SnPbTe2 (R-3m) / rSCAN / calculated smallest direct gap: 0.588 eV
LaIn2SbTe6 (Pm) / HSE06 / calculated smallest direct gap: 1.373 eV
Sc2InYN4 (Cmmm) / r2SCAN+SOC / calculated smallest direct gap: 1.143 eV
K2NaYI6 (R3) / PBEsol / calculated smallest direct gap: 3.403 eV
K3Tl2InO6 (C2/m) / HSE06 / calculated smallest direct gap: 2.552 eV
AgZnInSe3 (Cm) / HSE06 / calculated smallest direct gap: 0.963 eV
CsPbBr3 (R-3c), +3% biaxial strain in the (0001) plane / HSE06 / calculated smallest direct gap: 2.612 eV / energy relative to the unstrained cell: 6.665 meV/atom / mean in-plane stress, positive in tension: 0.860 GPa
RbAgZrF6 (P312) / HSE06 / calculated smallest direct gap: 5.399 eV